crystal  space group  case  functional  remark  result
a-InZnO (In:Zn = 1:2)  -  O atom (bonded to 1 In and 3 Zn; 3.21 Å from the defect) at an O vacancy holding one H (charge +1; as H on metal; the missing O was bonded to 1 In and 2 Zn; nearest metals Zn at 1.9 Å, In at 2.0 Å, Zn at 2.0 Å, In at 3.2 Å and Zn at 3.3 Å)  HSE06 on r²SCAN geometries  such values missed their lab check; a learned potential made the glass  ¹⁷O quadrupolar coupling constant C_Q -2.52 MHz
Mg2TiIr5B2  P4/mbm, #127  r2SCAN-relaxed structure  PBEsol  -  G/A (ballistic) across (001) 0.446 ×10¹⁵ S/m²; G/A (ballistic) across (100) 0.267 ×10¹⁵ S/m²; G/A (ballistic) across (110) 0.253 ×10¹⁵ S/m²; G/A (ballistic) across (101) 0.434 ×10¹⁵ S/m²; G/A (ballistic) across (111) 0.428 ×10¹⁵ S/m²
Mo5Si3  I4/mcm, #140  (100) slab, outer planes as cut: Mo2/Si2/Mo2/Mo2 at depths of 0.0/0.9/1.4/1.9 Å, axes: 9.7 × 9.7 × 4.9 Å  optB88-vdW//rev-vdW-DF2  not checked against measurements  γ_surf (at mid-range chemical potentials) 2.96 J m-2
CFCl⁻(g) → CF(g) + Cl⁻(g)  -  -  ωB97M-V//ωB97X-D3(BJ)  not checked against measurements  dissociation energy (T = 0 K) 0.87 eV
2H-WS2  P63/mmc, #194  V(S) defect, polytype 2H, measured unit-cell dimensions, charge q = 0  r²SCAN  such values missed their lab check, which had only other elements  ΔEB(W 4f) relative to the perfect crystal (initial state, mean of 3 atoms 2.4 Å from the defect centre) -0.01 eV; ΔEB(S 2p) relative to the perfect crystal (initial state, mean of 6 atoms 3.1 Å from the defect centre) 0.01 eV; S 2p EB(defective) − EB(pristine) in the initial-state picture for an atom 3.2 Å from the defect centre -0.11 eV; ΔEB(S 2p) relative to the perfect crystal (initial state, mean of 3 atoms 3.5 Å from the defect centre) -0.01 eV; ΔEB(W 4f) relative to the perfect crystal (initial state, mean of 3 atoms 3.9 Å from the defect centre) 0.03 eV; ΔEB(S 2p) relative to the perfect crystal (initial state, mean of 6 atoms 4.4 Å from the defect centre) 0.08 eV
gas-phase formation of RhHF5 and SiH3SiH2F from RhF6 and Si2H6 via ligand exchange  -  -  ωB97X-D3(BJ)  a species has a lower, rearranged form  interatomic distance R(Rh-H) of the newly created bond in the first product 1.55 Å; Mayer bond order of the first product's new rhodium–hydrogen bond 0.82; first product's Hirshfeld charge on rhodium 0.92 e
bare W(110)  -  reaction [CH2O]* + Mo(NtBu)2(NMe2)2 → NMe2* + [CH2O]Mo(NtBu)2(NMe2)* (Mo(NtBu)2(NMe2)2 = bis(tert-butylimido)bis(dimethylamido)molybdenum) at a full inhibitor layer of trimethoxy(propyl)silane (bound by Si(nPr)(OMe)3 → SiC5H13O2* + CH2O* + ½ H2; 2.0 per nm²), 1.48 nm² cell, gas at 10 Pa  transition-state theory on optB88-vdW//r²SCAN+rVV10  not checked against measurements; an unconfirmed saddle; with estimated vibrations  Arrhenius parameter Ea for the rate constant from the adsorbed state at 250 °C 2.45 eV; log10 of the first-order rate constant for reaction of the adsorbed species, in s⁻¹, at 250 °C -14.3; log10 of the rate constant of the reverse reaction in s⁻¹ at 250 °C 7.7; log10(r_fwd / s⁻¹) per site at 250 °C, reverse reaction neglected -19.7
ordered Sc0.125Al0.875N  Cm, #8  Ta(Al) defect, alloy with ordered site occupancy, 2a crystallographic site with 4 adjacent nitrogen atoms, 1.91 Å away on average  DD-RSH-CAM  a charge may not be stable  lowest charge state that is stable -2 e
SiH3Cl adsorbed on hydroxylated monoclinic ZrO2(-111), with 4.5 bridging OH per nm²  -  coverage 0.75 per nm², intact  rev-vdW-DF2//r²SCAN+rVV10  not checked against measurements; a bond of the surface opens  energy of adsorption, negative when adsorption is favorable -1.26 eV
substitutional P at a top-layer Al site of the Al-terminated NiAl(100) surface  -  -  r²SCAN+rVV10 on rescaled rev-vdW-DF2 geometries  the same calculation in rev-vdW-DF2 missed its lab check on pure metals; the clean slab may be magnetic; metastable, as the impurity lies lower away from the site  substitution energy of P for Al (P referenced to gas-phase PH3 minus 3/2 H2, Al to solid Al) -0.15 eV
1T-PtTe2  -  r2SCAN-relaxed structure  LAK + Boltzmann transport with a constant mean free path  not checked against measurements; without dispersion, so weakly bound layers or chains may lie too far apart  orbital contribution to the transverse MR ratio (3-axis avg., B·λ = 100 T·nm) 1.9 %; orbital contribution to the transverse MR ratio (3-axis avg., B·λ = 1000 T·nm) 68 %; orbital Δρ/ρ (B ∥ I, three-axis average, Bℓ = 100 T nm) 1.4 %; orbital Δρ/ρ (B ∥ I, three-axis average, Bℓ = 1000 T nm) 50 %
amorphous Si3N4 with 4.3 NH2 and 4.3 NH per nm²  -  reaction Mo(CO)6 → Mo(CO)5* + CO at a full inhibitor layer of acetic acid (bound by AcOH + NH2* → C2H3O2* + NH3; 4.3 per nm²), less one molecule per cell,, 1.16 nm² cell  r²SCAN+rVV10  one patch of a glass that a learned potential made; the slab has a lower form  Bader charge of the reacting N atom at the transition state -1.93 e; Bader charge of the reacting Mo atom at the transition state 1.43 e; Bader charge of the reacting C atom at the transition state 1.11 e
the gas-phase reaction Si(CH3)3(N(CH3)2) → SiH(CH3)3 + CH3NCH2  -  -  transition-state theory on ωB97M-V//PBE0-D3(BJ) with Lindemann falloff  this method missed its lab check on main-group rates  log10 of the first-order rate constant in s⁻¹ at 300 °C under 100 Pa of N2 -18.2
regular Al–O bond near the interface between amorphous InGaZnO4 and amorphous Al2O3 on top of it  -  0.8 Å into the amorphous Al2O3 from interface 2, total charge 0, reaction: Al-O + H2 → Al-H + H-O  r²SCAN  one path at one site in one model; not checked against measurements  reaction energy 0.56 eV
the reaction Hf(NH3)Cl2* → Hf(NH2)Cl2* + H* on Hf/N-terminated HfN(100)  -  -  rev-vdW-DF2  the program warned about an electronic state; the barrier may be too low, as DFT didn't follow the whole path  N–H distance in the transition state, breaking bond 1.38 Å; imaginary frequency of the transition state (magnitude, rigid slab) 1286 cm⁻¹; q_Bader(ads) at the TS -0.42 e; ZPE(TS) − ZPE(reactant state) -0.17 eV
single gas-phase pair of neutral P and Y atoms  -  lowest-lying state found, central collision (b = 0), energy in the centre-of-mass frame  scalar-relativistic MP2  not checked against measurements  distance of closest approach at 3000 eV 0.3488 Å
Co monomer on Ru(0001) with a quarter of the first-layer atoms replaced by Si  -  -  PBEsol  the same calculation in r2SCAN+rVV10 missed its lab check on metal adatoms; the added element's arrangement is assumed  adatom binding energy relative to the free atom (negative = bound) -4.759 eV
a-InZnO (In:Zn = 1:1)  -  In atom (bonded to 5 O and 1 H; to 6 O without the defect; 2.02 Å from the defect) at an O vacancy holding two H (charge 0; as two H on metals; the missing O was bonded to 3 In and 1 Zn; nearest metals Zn at 1.9 Å, In at 2.1 Å, In at 2.2 Å, In at 2.7 Å and Zn at 3.2 Å)  LAK on r²SCAN geometries  such values missed their lab check, which had only other elements; a learned potential made the glass  ¹¹⁵In quadrupolar coupling constant C_Q -139 MHz
C  Fd-3m, #227  Ag diffusing interstitially, path: the lowest for long-range travel, charge 0  PBEsol  a change of spin could lower the barrier; a rival form or path lies close; the same calculation in r2SCAN missed its lab check  ΔP_min, lowest principal value of the transition-state elastic dipole tensor less the orientational average of the ground-state one (P > 0 for expansion) -25.6 eV; intermediate principal value of the saddle-point elastic dipole tensor relative to the orientation-averaged ground state (positive = expansive) 14.0 eV; maximum eigenvalue of the elastic dipole difference P_saddle − ⟨Pgs⟩, with ⟨ ⟩ the average over orientations (positive = expansive) 15.2 eV
amorphous In-Ga-Zn-O (In:Ga:Zn = 2:2:1)  -  O atom (bonded to 1 In, 1 Ga and 1 Zn at 1.82 to 2.24 Å), pristine structure from quench run 1  LAK on r²SCAN geometries  such values missed their lab check; a learned potential made the glass  ¹⁷O quadrupolar coupling constant C_Q 6.06 MHz
HCOOH adsorbed on bare MgO(100)  -  coverage 0.71 per nm², intact  rev-vdW-DF2//r²SCAN+rVV10  at best metastable, as a reacted form is lower in r2SCAN+rVV10  energy of adsorption, negative when adsorption is favorable -0.38 eV
gas-phase dissociative ionization e⁻ + SbH2(OEt) → SbH2⁺ + OEt + 2 e⁻  -  -  r²SCAN-D4//ωB97X-D3(BJ)  not checked against measurements; a structure keeps a stray imaginary mode  thermochemical threshold at 0 K 11.37 eV
reaction MoCpN(CO)2* → MoN(CO)2* + (Cp)* on Mo(110)  -  -  r²SCAN+rVV10//rev-vdW-DF2  the same calculation in rev-vdW-DF2 missed its lab check; only an estimate, as no saddle converged  activation energy from the adsorbed reactant 2.35 eV
α-cristobalite SiO2(101) with 4.9 single silanols per nm²  -  band of the O-H stretch of hydrogen-bonded OH bonded to Si (one mode per cell) at the reacting site after the step O-HfCl3* + N2H4 → O-HfCl2(NHNH2)* + HCl (earlier: HfCl4 binds at O-H and loses Cl as HCl), 1.6 nm² cell  PBEsol  such values missed their lab check in r2SCAN+rVV10; the product may have lower forms  wave number (harmonic) 2973 cm⁻¹